{"compound": "a shorted capacitor of polar (Pca21) Hf0.5Zr0.5O2 (111) between Ru(0001) electrodes", "system": "6 cation planes thick, ordered alloy, hcp Ru strained to fit the film, abrupt single-domain model, polarization counted from cubic fluorite, with Al in place of the metal of the electrode's first plane at its top interface, polarized toward the top interface", "method": "PBEsol on r²SCAN+rVV10 geometries", "remark": "not checked against measurements", "top-interface electron barrier change from the unmodified interface [eV]": -0.60}